1. trigonal AlBN2 (space group P-3m1), P = 0.5 GPa: PBE+D3(BJ) volume 12.0 Å³/atom
2. tetragonal TaNiAl2 (space group I-4m2), uniaxial strain ε = -4.5% along [001]: optB86b-vdW density of states within about 0.2 eV of the Fermi level 0.747 states/eV per atom, mean Fermi velocity 3.113 10⁵ m/s, energy relative to the unstrained cell 11.90 meV/atom, uniaxial stress, positive in tension -5.457 GPa
3. Al4TeSe2S, 2D sheet, in-plane strain: +6%, biaxial: HSE06@PBE theoretical band gap 2.07 eV
4. monoclinic Hf2Ti3N5 (space group C2/m), (001)-plane biaxial strain: -0.8%: DFT (PBEsol) volume 10.1 Å³/atom